Calculated properties

monoclinic Ge1 In1 Rh2 in P2₁/c, #14 was studied in r2SCAN+rVV10, where its mass density equals 9.70 g/cm³, its E_hull (compound itself excluded from the hull) equals 77 meV per atom, its E_coh per atom equals 5.06 eV/atom and its DOS(EF) equals 0.37 per eV per atom. Within DFT (r2SCAN), rhombohedral C3 N6 Sc2 in R-3c, #167 is found to have a κph,a (300 K, r2SCAN BTE) of 4.06 W m⁻¹ K⁻¹, a r2SCAN lattice thermal conductivity κL in the b direction at room temperature from the phonon Boltzmann equation of 4.06 W m⁻¹ K⁻¹, a lattice contribution to the c-axis thermal conductivity at room temperature from Boltzmann transport theory at the r2SCAN level of 6.68 W m⁻¹ K⁻¹, a cutoff MFP giving half of the total lattice thermal conductivity at room temperature by the BTE with the r2SCAN meta-GGA of 15.7 nm, an isotope-pure κph at room temperature, averaged over directions (BTE, r2SCAN) of 4.94 W m⁻¹ K⁻¹ and a four-phonon (4ph) share of scattering among the phonons responsible for heat transport at room temperature from the Peierls–Boltzmann equation in r2SCAN of 36.5 %. tetragonal Cu2 Ge1 Mg1 Te4 in I-42m, #121 was studied in Boltzmann equation in the hybrid HSE06, where its κC/(κP + κC) at room temperature (phonon BTE, HSE06) equals 1.31 %, its ratio of maximum to minimum directional lattice thermal conductivity at room temperature from the Boltzmann transport equation with HSE06 equals 1.22, its κL along the lowest-κ direction at room temperature (HSE06, BTE) equals 4.92 W m⁻¹ K⁻¹, its mean ratio of phonon linewidth to phonon frequency at room temperature from the Boltzmann equation with HSE06 force constants equals 1.37 % and its average lattice thermal conductivity at room temperature (HSE06) equals 5.66 W m⁻¹ K⁻¹. Within an optimally tuned hybrid with spin-orbit coupling, Ra3Y4O9 in R32 is found to have a calculated Eg of 5.1 eV. Within DFT (r2SCAN), BaSiO3 in P21/c is found to have a κph,a (300 K, r2SCAN BTE) of 1.81 W m⁻¹ K⁻¹, a r2SCAN lattice thermal conductivity κL in the b direction at room temperature from the phonon Boltzmann equation of 1.75 W m⁻¹ K⁻¹, a lattice contribution to the c-axis thermal conductivity at room temperature from Boltzmann transport theory at the r2SCAN level of 1.78 W m⁻¹ K⁻¹, a cutoff MFP giving half of the total lattice thermal conductivity at room temperature by the BTE with the r2SCAN meta-GGA of 27.1 nm, an isotope-pure κph at room temperature, averaged over directions (BTE, r2SCAN) of 1.74 W m⁻¹ K⁻¹ and a four-phonon (4ph) share of scattering among the phonons responsible for heat transport at room temperature from the Peierls–Boltzmann equation in r2SCAN of 8.4 %. tetragonal O6 Sc2 W1 in P4₂/mnm, #136 was studied in AMSET without the carriers' screening of phonons (r2SCAN's bands fitted to HSE06's, with spin-orbit coupling), where its electron mobility at 900 K (AMSET) equals 1 cm²/(V s), its (S²σ)_max (n-type, T = 900 K, AMSET) equals 2.2 μW/(cm K²), its Seebeck coefficient calculated with AMSET at 900 K and an electron concentration of 10¹⁹ cm⁻³ equals -531 uV/K, its maximum n-type thermoelectric figure of merit at 900 K for an assumed κL equals 0.18, its AMSET electron mobility along the second-best axis at 900 K equals 0.0 cm²/(V s) and its Fröhlich scattering rate for electrons in the pristine material at 900 K equals 647.1 per ps. Within r2SCAN+rVV10, monoclinic Nb2 Sb1 Te3 Zn1 in Pm, #6 is found to have a shear elastic modulus of 35 GPa and a modulus of elasticity in tension of 89 GPa. BaZnMoF7 in P21/c was studied in DFT (r2SCAN), where its volume per atom equals 14 A^3/atom. Within r2SCAN+rVV10, monoclinic ordered Mg₀.₄Cd₀.₂Zn₀.₄Te in C2, #5 (temperature: 300) is found to have a lattice contribution to the c-axis thermal conductivity at room temperature from Boltzmann transport theory at the r2SCAN level of 6.37 W m⁻¹ K⁻¹. The (011) surface of orthorhombic Au4 Ga7 Y3 in Immm, #71 was studied in DFT (r2SCAN), where its work function φ equals 3.9 eV. Within DFT (r2SCAN), Hf3TaC4 in R-3m is found to have a magnetic moment of 0.0 μB/atom. orthorhombic Al4 C4 Si1 in Pnma, #62 was studied in DFT (r2SCAN), where its mass density equals 3.04 g/cm³, its E_hull (compound itself excluded from the hull) equals 32 meV per atom and its E_coh per atom equals 5.70 eV/atom. Measurements on Al4 C4 Si1 (hexagonal, P63mc) find a density of 3.03 g/cm³.